Simulation summary

When the tantalum tungsten germanide TaWGe4 [Cmmm] is calculated with PBEsol, the mean atomic volume is 15.4 Å^3/atom. We ran vdW-DF-cx on the (001) face of Pd-Sn compound PdSn4 [Ccce] (slab thickness = 12.8 Å) and found that its work function φ is 4.17 eV. We ran PBE on the (11-20) face of indium aluminum phosphide InAl2P3 [P3m1] (slab thickness = 6.0 Å) and found that its nearest-neighbor distance averaged over all atoms is 2.387 angstrom, its film thickness measured between the outermost atomic centers is 4.701 angstrom and its shortest interatomic distance is 2.332 angstrom. When a two-dimensional crystal of hafnium tantalum selenide HfTaSe4 is calculated with PBEsol, the work function φ is 4.93 eV. When the (100) face of nickel gallium arsenide Ni2GaAs [Pmn21] (slab thickness = 10.4 Å) is calculated with vdW-DF2, the work function φ is 4.72 eV. When NiPdGeSi [Pmm2] is calculated with PW91, the density of states within about 0.4 eV of the Fermi energy is 0.292 states/eV per atom. When Ga substituting for Si (GaSi) in barium silicide (BaSi2) [P6/mmm] (on 1 of 24 sublattice sites) is calculated with PBEsol (remark: doubtful: the cells may differ in a second way, such as a distortion that only some of them made, so their differences needn't come from the stated change), the density of states within about 0.4 eV of the Fermi energy is 0.495 states/eV per atom. We ran PBEsol on the lead cadmium selenide PbCdSe2 [R-3m] and found that its a-axis lattice constant is 4.147 angstrom, its lattice constant c is 20.22 angstrom, its density is 7.897 g cm⁻³, its nearest-neighbor distance averaged over all atoms is 2.881 angstrom and its shortest interatomic distance is 2.831 angstrom. We ran Stillinger-Weber (force field) on the (11-20) surface of Cd2ZnS2Se [P3m1] (8.3 Å film) and found that its surface energy γ is 0.88 J/m2. When Ga substituting for Ge (GaGe) in zirconium germanide Zr5Ge3 [P63/mcm] (16.7% Ga doping) is calculated with LAK, the density of states within about 0.4 eV of the Fermi energy is 0.476 states/eV per atom. When the (100) face of tantalum tungsten silicide TaWSi4 [C2/m] (slab thickness = 8.0 Å) is calculated with PET-MAD-S 1.6 (machine-learned potential), the surface energy γ is 2.03 J/m2. We ran PBE on the (10-10) surface of hcp Pd [P63/mmc] (11.8 Å film) (remark: doubtful: it includes the strain energy of another functional's geometry) and found that its surface energy γ is 1.37 J/m2. Measurements on Pd (fcc, Fm-3m) find a mean surface energy of 2.1 J/m².